amorphous Si–As–Se (16 at.% Si, 22 at.% As and 62 at.% Se) | r2SCAN+rVV10 (remark: a learned potential made the glass; this method failed its lab check; its conductivities tend to be low) | AF thermal conductivity at 600 K 0.143 W m⁻¹ K⁻¹
amorphous As–Te–S (5 at.% As, 58 at.% Te and 37 at.% S) | r2SCAN+rVV10 (remark: a learned potential made the glass; this method failed its lab check; its conductivities tend to be low) | AF thermal conductivity at 600 K 0.144 W m⁻¹ K⁻¹
amorphous lanthanum aluminum oxide (Al/(La+Al) = 0.35) | r2SCAN+rVV10 (remark: a learned potential made the glass; this method failed its lab check; its conductivities tend to be low) | AF thermal conductivity at 100 K 0.398 W m⁻¹ K⁻¹ | AF thermal conductivity at 150 K 0.537 W m⁻¹ K⁻¹ | AF thermal conductivity at 200 K 0.630 W m⁻¹ K⁻¹ | AF thermal conductivity at 250 K 0.692 W m⁻¹ K⁻¹ | AF thermal conductivity at 400 K 0.785 W m⁻¹ K⁻¹ | AF thermal conductivity at 500 K 0.813 W m⁻¹ K⁻¹
amorphous In-Sn-Ga-O (cation ratio In:Sn:Ga = 48:45:7) | r2SCAN+rVV10 (remark: a learned potential made the glass; this method failed its lab check; its conductivities tend to be low) | AF thermal conductivity at 600 K 0.914 W m⁻¹ K⁻¹
amorphous aluminum yttrium oxide (Y/(Al+Y) = 0.37) | r2SCAN+rVV10 (remark: a learned potential made the glass; this method failed its lab check; its conductivities tend to be low) | AF thermal conductivity at 100 K 0.469 W m⁻¹ K⁻¹ | AF thermal conductivity at 150 K 0.682 W m⁻¹ K⁻¹ | AF thermal conductivity at 200 K 0.839 W m⁻¹ K⁻¹ | AF thermal conductivity at 250 K 0.953 W m⁻¹ K⁻¹ | AF thermal conductivity at 400 K 1.14 W m⁻¹ K⁻¹ | AF thermal conductivity at 500 K 1.20 W m⁻¹ K⁻¹
amorphous Ge–As–Se–S (50 at.% Ge, 17 at.% As, 24 at.% Se and 9 at.% S) | r2SCAN+rVV10 (remark: a learned potential made the glass; this method failed its lab check; its conductivities tend to be low) | AF thermal conductivity at 600 K 0.232 W m⁻¹ K⁻¹
amorphous Zn-In-Sn-O (cation ratio Zn:In:Sn = 40:34:26) | r2SCAN+rVV10 (remark: a learned potential made the glass; this method failed its lab check; its conductivities tend to be low) | AF thermal conductivity at 100 K 0.445 W m⁻¹ K⁻¹ | AF thermal conductivity at 150 K 0.582 W m⁻¹ K⁻¹ | AF thermal conductivity at 200 K 0.677 W m⁻¹ K⁻¹ | AF thermal conductivity at 250 K 0.741 W m⁻¹ K⁻¹ | AF thermal conductivity at 400 K 0.839 W m⁻¹ K⁻¹ | AF thermal conductivity at 500 K 0.868 W m⁻¹ K⁻¹
amorphous Zr81Ta19 oxide | r2SCAN+rVV10 (remark: a learned potential made the glass; this method failed its lab check; its conductivities tend to be low) | AF thermal conductivity at 600 K 1.16 W m⁻¹ K⁻¹
amorphous Hf54Nb24Zr22 oxide | r2SCAN+rVV10 (remark: a learned potential made the glass; this method failed its lab check; its conductivities tend to be low) | AF thermal conductivity at 100 K 0.417 W m⁻¹ K⁻¹ | AF thermal conductivity at 150 K 0.586 W m⁻¹ K⁻¹ | AF thermal conductivity at 200 K 0.714 W m⁻¹ K⁻¹ | AF thermal conductivity at 250 K 0.807 W m⁻¹ K⁻¹ | AF thermal conductivity at 400 K 0.960 W m⁻¹ K⁻¹ | AF thermal conductivity at 500 K 1.01 W m⁻¹ K⁻¹
amorphous Ga–Sb–Te (23 at.% Ga, 7 at.% Sb and 70 at.% Te) | r2SCAN+rVV10 (remark: a learned potential made the glass; this method failed its lab check; its conductivities tend to be low) | AF thermal conductivity at 600 K 0.135 W m⁻¹ K⁻¹
amorphous InSnAlOx (In:Sn:Al = 71:18:11) | r2SCAN+rVV10 (remark: a learned potential made the glass; this method failed its lab check; its conductivities tend to be low) | AF thermal conductivity at 100 K 0.433 W m⁻¹ K⁻¹ | AF thermal conductivity at 150 K 0.570 W m⁻¹ K⁻¹ | AF thermal conductivity at 200 K 0.665 W m⁻¹ K⁻¹ | AF thermal conductivity at 250 K 0.731 W m⁻¹ K⁻¹ | AF thermal conductivity at 400 K 0.832 W m⁻¹ K⁻¹ | AF thermal conductivity at 500 K 0.862 W m⁻¹ K⁻¹
amorphous Si-Ca-O-N (cation ratio Si:Ca = 93:7, N/(N+O) = 0.18) | r2SCAN+rVV10 (remark: a learned potential made the glass; this method failed its lab check; its conductivities tend to be low) | AF thermal conductivity at 100 K 0.429 W m⁻¹ K⁻¹ | AF thermal conductivity at 150 K 0.617 W m⁻¹ K⁻¹ | AF thermal conductivity at 200 K 0.752 W m⁻¹ K⁻¹ | AF thermal conductivity at 250 K 0.852 W m⁻¹ K⁻¹ | AF thermal conductivity at 400 K 1.03 W m⁻¹ K⁻¹ | AF thermal conductivity at 500 K 1.10 W m⁻¹ K⁻¹
amorphous Ge–Se–S (33 at.% Ge, 30 at.% Se and 37 at.% S) | r2SCAN+rVV10 (remark: a learned potential made the glass; this method failed its lab check; its conductivities tend to be low) | AF thermal conductivity at 600 K 0.180 W m⁻¹ K⁻¹
amorphous HfLaOx (Hf:La = 90:10) | r2SCAN+rVV10 (remark: a learned potential made the glass; this method failed its lab check; its conductivities tend to be low) | AF thermal conductivity at 600 K 0.971 W m⁻¹ K⁻¹
amorphous As–Sb–Te–Se (10 at.% As, 24 at.% Sb, 58 at.% Te and 8 at.% Se) | r2SCAN+rVV10 (remark: a learned potential made the glass; this method failed its lab check; its conductivities tend to be low) | AF thermal conductivity at 600 K 0.148 W m⁻¹ K⁻¹
amorphous Sn-In-Zn-O (cation ratio Sn:In:Zn = 70:20:10) | r2SCAN+rVV10 (remark: a learned potential made the glass; this method failed its lab check; its conductivities tend to be low) | AF thermal conductivity at 100 K 0.427 W m⁻¹ K⁻¹ | AF thermal conductivity at 150 K 0.568 W m⁻¹ K⁻¹ | AF thermal conductivity at 200 K 0.666 W m⁻¹ K⁻¹ | AF thermal conductivity at 250 K 0.735 W m⁻¹ K⁻¹ | AF thermal conductivity at 400 K 0.843 W m⁻¹ K⁻¹ | AF thermal conductivity at 500 K 0.875 W m⁻¹ K⁻¹
amorphous SiGaOx (Si:Ga = 61:39) | r2SCAN+rVV10 (remark: a learned potential made the glass; the cells have voids; this method failed its lab check; its conductivities tend to be low) | AF thermal conductivity at 100 K 0.373 W m⁻¹ K⁻¹ | AF thermal conductivity at 150 K 0.485 W m⁻¹ K⁻¹ | AF thermal conductivity at 200 K 0.559 W m⁻¹ K⁻¹ | AF thermal conductivity at 250 K 0.611 W m⁻¹ K⁻¹ | AF thermal conductivity at 400 K 0.705 W m⁻¹ K⁻¹ | AF thermal conductivity at 500 K 0.740 W m⁻¹ K⁻¹
amorphous Si₀.₆₆₃C₀.₃₃₇:H (11 at.% H, ρ = 2.535 g/cm³) | r2SCAN+rVV10 (remark: a learned potential made the glass; this method failed its lab check; its conductivities tend to be low) | AF thermal conductivity at 600 K 0.948 W m⁻¹ K⁻¹
amorphous Al-Si-O-N (cation ratio Al:Si = 55:45, N/(N+O) = 0.06) | r2SCAN+rVV10 (remark: a learned potential made the glass; this method failed its lab check; its conductivities tend to be low) | AF thermal conductivity at 100 K 0.478 W m⁻¹ K⁻¹ | AF thermal conductivity at 150 K 0.709 W m⁻¹ K⁻¹ | AF thermal conductivity at 200 K 0.879 W m⁻¹ K⁻¹ | AF thermal conductivity at 250 K 1.00 W m⁻¹ K⁻¹ | AF thermal conductivity at 400 K 1.22 W m⁻¹ K⁻¹ | AF thermal conductivity at 500 K 1.29 W m⁻¹ K⁻¹
amorphous La61Ti39 oxide | r2SCAN+rVV10 (remark: a learned potential made the glass; this method failed its lab check; its conductivities tend to be low) | AF thermal conductivity at 600 K 0.893 W m⁻¹ K⁻¹
amorphous Sb16Te64Se20 | r2SCAN+rVV10 (remark: a learned potential made the glass; this method failed its lab check; its conductivities tend to be low) | AF thermal conductivity at 100 K 0.142 W m⁻¹ K⁻¹ | AF thermal conductivity at 150 K 0.148 W m⁻¹ K⁻¹ | AF thermal conductivity at 200 K 0.150 W m⁻¹ K⁻¹ | AF thermal conductivity at 250 K 0.151 W m⁻¹ K⁻¹ | AF thermal conductivity at 400 K 0.152 W m⁻¹ K⁻¹ | AF thermal conductivity at 500 K 0.152 W m⁻¹ K⁻¹
amorphous ZnWGeOx (Zn:W:Ge = 67:20:13) | r2SCAN+rVV10 (remark: a learned potential made the glass; this method failed its lab check; its conductivities tend to be low) | AF thermal conductivity at 100 K 0.379 W m⁻¹ K⁻¹ | AF thermal conductivity at 150 K 0.478 W m⁻¹ K⁻¹ | AF thermal conductivity at 200 K 0.540 W m⁻¹ K⁻¹ | AF thermal conductivity at 250 K 0.584 W m⁻¹ K⁻¹ | AF thermal conductivity at 400 K 0.653 W m⁻¹ K⁻¹ | AF thermal conductivity at 500 K 0.676 W m⁻¹ K⁻¹
amorphous ZnSnMgOx (Zn:Sn:Mg = 58:31:11) | r2SCAN+rVV10 (remark: a learned potential made the glass; this method failed its lab check; its conductivities tend to be low) | AF thermal conductivity at 100 K 0.459 W m⁻¹ K⁻¹ | AF thermal conductivity at 150 K 0.603 W m⁻¹ K⁻¹ | AF thermal conductivity at 200 K 0.702 W m⁻¹ K⁻¹ | AF thermal conductivity at 250 K 0.770 W m⁻¹ K⁻¹ | AF thermal conductivity at 400 K 0.873 W m⁻¹ K⁻¹ | AF thermal conductivity at 500 K 0.904 W m⁻¹ K⁻¹
amorphous La-Hf-O-N (cation ratio La:Hf = 92:8, N/(N+O) = 0.08) | r2SCAN+rVV10 (remark: a learned potential made the glass; this method failed its lab check; its conductivities tend to be low) | AF thermal conductivity at 600 K 0.790 W m⁻¹ K⁻¹